Calculated properties

N at a (11-24)[1-100] STGB in hcp Ru, interstitial solute, areal density 3.1 nm⁻²
functional: r2SCAN
shortest N-Ru contact: 1.90 Å
Bader charge q_B of the N impurity: -1.01 e
Δδ_n (normal expansion, relative to clean GB): 0.13 Å

gaseous GaMe3(C2H4), name: (ethylene)trimethylgallium
functional: ωB97X-D3(BJ)
min. Ga-C distance (centre to ligand): 1.982 Å
longest Ga(center)–C(ligand) distance: 2.718 Å
C-Ga-C bond angle (min.): 118 degrees
widest C–Ga–C angle: 119 degrees
smallest C-Ga-C2H4 angle: 94 degrees
largest C-Ga-C2H4 angle: 97 degrees

pristine surface of amorphous InGaZnO4, C atom (in C6H15InN; bonded to 2 H, N and C) of reacted (3-dimethylaminopropyl)dimethylindium (split into C6H15InN (on O) and CH3 (on In)), surface coverage 0.86 nm⁻²
functional: HSE06 ΔSCF on r2SCAN+rVV10 geometries
remark: not checked against measurements; one small patch, and a learned potential made the glass; other products may be lower
core-level C 1s binding-energy shift (relative to C bonded to 2 H, N and C in gaseous InMe2(dmp)): 0.10 eV

single Ir atom on freestanding pristine monolayer 1H-NbS2, at the preferred binding site
functional: rev-vdW-DF2
remark: counted from atoms that the guest has pushed
vertical distance from the sheet midplane: 1.71 Å